{"compound": "Co2NiSn", "space_group": "P4/mmm", "system": "keeping the Pd2NiSn lattice", "method": "GGA-PBEsol", "lowest optical phonon at the zone centre (negative if imaginary) [cm⁻¹]": -44.13}
{"compound": "ordered Cs0.5K0.5ZnP", "space_group": "P-3m1", "method": "PET-OMat-S (machine-learned potential)", "lowest optical phonon at the zone centre (negative if imaginary) [cm⁻¹]": 44.15}
{"compound": "GaAlPSb", "space_group": "P2/m", "method": "PET-OMAD-S (machine-learned potential)", "lowest optical phonon at the zone centre (negative if imaginary) [cm⁻¹]": 16.19}
{"compound": "Mg2Co3Ga", "space_group": "R-3m", "method": "SevenNet-l3i5 (machine-learned potential)", "lowest optical phonon at the zone centre (negative if imaginary) [cm⁻¹]": 99.49}
{"compound": "ordered NiSi0.5Ge0.5", "space_group": "Fm-3m", "method": "r²SCAN", "lowest optical phonon at the zone centre (negative if imaginary) [cm⁻¹]": 126.0}
{"compound": "RhCo2Pt2Al5", "space_group": "P4/mmm", "method": "HISS", "remark": "doubtful", "lowest optical phonon at the zone centre (negative if imaginary) [cm⁻¹]": 66.37}
{"compound": "ScRh2CoB", "space_group": "P4/mmm", "method": "PET-OMat-S (machine-learned potential)", "lowest optical phonon at the zone centre (negative if imaginary) [cm⁻¹]": 126.4}
{"compound": "ScGa3C3", "space_group": "P63/mmc", "method": "GGA-PBEsol", "lowest optical phonon at the zone centre (negative if imaginary) [cm⁻¹]": 75.06}
{"compound": "AgCu2I4", "space_group": "P-42m", "method": "MACE-MPA-0 (machine-learned potential)", "lowest optical phonon at the zone centre (negative if imaginary) [cm⁻¹]": 40.86}
{"compound": "V6SnGe", "space_group": "Pm-3", "method": "SevenNet-0 (machine-learned potential)", "lowest optical phonon at the zone centre (negative if imaginary) [cm⁻¹]": 105.3}
{"compound": "MoMnAs", "space_group": "P4/nmm", "method": "GGA-PBEsol", "remark": "not the ground state", "lowest optical phonon at the zone centre (negative if imaginary) [cm⁻¹]": 85.57}
{"compound": "Al3MoRu2", "space_group": "P4/mmm", "method": "GGA-PBEsol", "lowest optical phonon at the zone centre (negative if imaginary) [cm⁻¹]": 129.2}
{"compound": "NbWCu2Al4", "space_group": "C2", "method": "MACE-MPA-0 (machine-learned potential)", "lowest optical phonon at the zone centre (negative if imaginary) [cm⁻¹]": 21.23}
{"compound": "ordered In0.25Ga0.375Al0.375P", "space_group": "P3m1", "method": "PET-OMat-S (machine-learned potential)", "lowest optical phonon at the zone centre (negative if imaginary) [cm⁻¹]": 32.82}
{"compound": "C24H16", "space_group": "P21", "system": "pressure: 4 GPa", "method": "r2SCAN+D3(BJ)", "lowest optical phonon at the zone centre (negative if imaginary) [cm⁻¹]": 39.16}
{"compound": "As2SnTeSe4", "space_group": "P1", "method": "PET-OMAD-S+D3(BJ) (machine-learned potential)", "lowest optical phonon at the zone centre (negative if imaginary) [cm⁻¹]": 51.13}
{"compound": "La4PtO8", "space_group": "Cmmm", "method": "CHGNet 0.3.0+D3(BJ) (machine-learned potential)", "lowest optical phonon at the zone centre (negative if imaginary) [cm⁻¹]": -125.3}
{"compound": "CsKBi3", "space_group": "Fmmm", "method": "GGA-PBEsol", "lowest optical phonon at the zone centre (negative if imaginary) [cm⁻¹]": 11.81}
{"compound": "CdScPdNi", "space_group": "F-43m", "method": "WC", "lowest optical phonon at the zone centre (negative if imaginary) [cm⁻¹]": 130.1}
{"compound": "ordered Zn0.5Hg0.5S0.25Se0.75", "space_group": "R3m", "method": "PET-OMat-S (machine-learned potential)", "lowest optical phonon at the zone centre (negative if imaginary) [cm⁻¹]": 18.59}
{"compound": "LiZr4In", "space_group": "Cmmm", "method": "HSE", "lowest optical phonon at the zone centre (negative if imaginary) [cm⁻¹]": 83.07}
{"compound": "Cd2SnO4 (dicadmium stannate)", "space_group": "C2/m", "method": "MACE-MPA-0 (machine-learned potential)", "lowest optical phonon at the zone centre (negative if imaginary) [cm⁻¹]": 68.50}
{"compound": "GdInS2", "space_group": "R-3m", "method": "MACE-MPA-0 (machine-learned potential)", "lowest optical phonon at the zone centre (negative if imaginary) [cm⁻¹]": 31.40}
{"compound": "CoAgBi6", "space_group": "R-3", "method": "HSE", "lowest optical phonon at the zone centre (negative if imaginary) [cm⁻¹]": 31.54}
{"compound": "Co8Al", "space_group": "I4/mmm", "method": "PET-OMat-S (machine-learned potential)", "lowest optical phonon at the zone centre (negative if imaginary) [cm⁻¹]": 157.4}
{"compound": "MgAg2GeS4", "space_group": "I-42m", "method": "PET-OMat-S (machine-learned potential)", "lowest optical phonon at the zone centre (negative if imaginary) [cm⁻¹]": 48.06}
{"compound": "ordered Mg0.5Cd0.5SiAs2", "space_group": "I-4", "method": "r²SCAN", "lowest optical phonon at the zone centre (negative if imaginary) [cm⁻¹]": 65.36}
{"compound": "YGaN2", "space_group": "R-3m", "method": "GGA-PBEsol", "lowest optical phonon at the zone centre (negative if imaginary) [cm⁻¹]": 91.54}
{"compound": "CoRuAs", "space_group": "F-43m", "method": "GGA-PBEsol", "lowest optical phonon at the zone centre (negative if imaginary) [cm⁻¹]": 202.0}
{"compound": "MgPtO3", "space_group": "P6322", "method": "r2SCAN+D3(BJ)", "lowest optical phonon at the zone centre (negative if imaginary) [cm⁻¹]": 151.8, "mean electronic relative permittivity": 4.984, "long-wavelength refractive index (mean over directions)": 2.232, "birefringence (extraordinary less ordinary index)": 0.600}
{"compound": "NbNi2Fe", "space_group": "P4/mmm", "method": "SevenNet-0 (machine-learned potential)", "lowest optical phonon at the zone centre (negative if imaginary) [cm⁻¹]": 106.2}
{"compound": "TaRuCo2", "space_group": "P4/mmm", "system": "+1.2% uniaxial deformation along [100]", "method": "BEEF-vdW", "lowest optical phonon at the zone centre (negative if imaginary) [cm⁻¹]": 136.4}